Simulation summary

RPBE on rescaled r²SCAN geometries predicts that a free-standing 0.64 nm thick (110) film of IrAl [Pm-3m] (3 atomic layers, with 7.9 O atoms/nm² adsorbed in an ordered layer on the top face) (remark: not checked against measurements) has an adsorption energy per O atom (against ½ O2, negative if bound, without zero-point energy) of -2.59 eV.
PBEsol on rescaled r²SCAN geometries predicts that a free-standing 1.84 nm thick (111) film of CoSi2 [Fm-3m] (18 atomic layers, both faces Si-terminated and cut 0.77 Å above the next Co layer, with 8.2 O atoms/nm² adsorbed in an ordered layer on the top face) (remark: not checked against measurements) has an adsorption energy per O atom (against ½ O2, negative if bound, without zero-point energy) of -2.54 eV.